Calculated properties

compound & space group & expt. & theory & G [GPa] & E-modulus [GPa] & Poisson's coefficient ν & density [g/cc] & bulk modulus [GPa] & A^U \\
\hline
Ti$_3$Ir$_2$Zn$_2$ & Cmmm, orthorhombic & - & DFT-r2SCAN & 50.2 & 137 & 0.37 & 10.5 & 169 & 6.1 \\
Ti$_2$Ni$_2$IrPdAl$_2$ & P-4m2, tetragonal & - & DFT-r2SCAN & 52.1 & 143 & 0.37 & 8.59 & 190 & 4.7 \\
Mn$_3$Ni$_{20}$P$_6$ & Fm-3m, cubic & - & DFT-r2SCAN & 71.6 & 192 & 0.34 & 7.70 & 199 & 0.01 \\
BiCrF$_6$ & R-3, rhombohedral & - & r2SCAN+U & 19.8 & 44.5 & 0.12 & 5.32 & 16.5 & 6.2 \\
KLiZnS$_2$ & I-4m2, tetragonal & - & DFT-r2SCAN & 18.8 & 47.5 & 0.27 & 2.84 & 33.4 & 1.7 \\
Ca2ZnMoO6 & P21/c & - & DFT-r2SCAN & 67.7 & 177 & 0.31 & 4.84 & 155 & 0.26 \\
Ba(OH)$_2$·3H$_2$O & Pnma, orthorhombic & - & r2SCAN+rVV10 & 17.1 & 44.5 & 0.30 & 3.02 & 37.8 & 0.30 \\
Y$_3$RhIr$_2$Ga$_2$Sn & Amm2, orthorhombic & - & DFT-r2SCAN & 35.5 & 97.4 & 0.37 & 9.49 & 124 & 0.80 \\
HfZn$_2$In & P4/mmm, tetragonal & - & DFT-r2SCAN & 64.8 & 162 & 0.25 & 9.93 & 106 & 0.13 \\
hurlbutite (CaBe$_2$(PO$_4$)$_2$) & - & density 2.877 g/cm³ (hurlbutite, single crystal, measured specific gravity) & DFT-r2SCAN & 55.0 & 138 & 0.25 & 2.90 & 91.5 & 0.44 \\
LaAuAl$_4$Si$_2$ & R-3m, rhombohedral & - & DFT-r2SCAN & 52.7 & 133 & 0.26 & 5.08 & 90.9 & 0.33 \\
Ta$_4$VGe$_3$ & I4/mcm, tetragonal & - & DFT-r2SCAN & 111 & 281 & 0.27 & 13 & 202 & 0.16 \\
Zr5SnSi2 & I4/mcm & - & DFT-r2SCAN & 70.9 & 178 & 0.26 & 6.44 & 121 & 0.25 \\
TiNbTe$_4$ & P2/m, monoclinic & - & r2SCAN+rVV10 & 17.9 & 45.2 & 0.26 & 6.46 & 29.2 & 2.6 \\
HfSe2 & R-3m & HfSe2 (P-3m1): density 7.46 g/cm³ & r2SCAN+rVV10 & 18.4 & 46.8 & 0.27 & 7.20 & 26.9 & 10 \\
half-Heusler TiNiSb & - & - & DFT-r2SCAN & 65.6 & 169 & 0.29 & 7.32 & 132 & 0.00 \\
Nb$_3$BrCl$_7$ & Cm, monoclinic & - & r2SCAN+rVV10 & 17.7 & 44.6 & 0.26 & 4.00 & 23.7 & 6.2 \\
Nb$_{14}$S$_5$ & Pnma, orthorhombic & - & DFT-r2SCAN & 88.1 & 230 & 0.30 & 7.76 & 196 & 0.03 \\
Sr$_2$Au$_3$Al$_4$Sn & P-4m2, tetragonal & - & DFT-r2SCAN & 31.4 & 82.9 & 0.32 & 7.52 & 76.5 & 0.21 \\
CrAl$_3$ & I4/mmm, tetragonal & - & DFT-r2SCAN & 90.0 & 208 & 0.16 & 3.75 & 101 & 0.27 \\
NiAuO2 & R-3m & - & r2SCAN+U & 50.3 & 137 & 0.37 & 10.3 & 158 & 2.0 \\
ordered Ba$_{0.25}$Sr$_{0.75}$Zn & P4/mmm, tetragonal & - & DFT-r2SCAN & 17.9 & 43.7 & 0.23 & 4.51 & 26.5 & 0.07 \\
CuZnP$_4$O$_{12}$ & C2/c, monoclinic & - & DFT-r2SCAN & 35.4 & 90.3 & 0.28 & 3.50 & 62.9 & 0.55 \\
Ti$_3$TaAl$_2$C$_2$ & P3m1, trigonal & - & DFT-r2SCAN & 130 & 307 & 0.18 & 6.00 & 162 & 0.02 \\